Simulation summary

formula  symmetry  theory  remark  energy of mixing from YSc2In3Te6 and YSc2In3S6 in the C2/m structure [meV/atom]
YSc2In3TeS5  Cm  PBEsol  doubtful: the cell and its end members may not have kept one structure  0.684